Calculated properties

AlIr (#221), tantalum atom occupying an iridium lattice site (TaIr) by RPBE on r2SCAN geometries => magnetic moment of Ta 0.56 μB